* surface reaction Si2H6(ads) → 2 SiH3(ads) on Mo(110) with (CH3)3CN preadsorbed at a coverage of 2.9 nm⁻², 1.75 nm² of surface per periodic cell: harmonic transition-state theory on optB88-vdW//rev-vdW-DF2 (remark: the same calculation in rev-vdW-DF2 missed its lab check on clean surfaces' barriers; it may split as it lands; the path may rise further; only an estimate, as no saddle converged) log10 of the forward rate constant in s⁻¹ at 200 °C 8.2, log10 of the forward rate constant in s⁻¹ at 300 °C 8.7, log10 of the forward rate constant in s⁻¹ at 400 °C 9.0